Simulation summary

## diffusion of the pair of substitutional O and a vacancy on N sites along the (0001) twin boundary in WC-type TaN
RPBE results
remark: not checked against measurements
segregation energy from the same defect in bulk TaN (negative if bound): -1.79 eV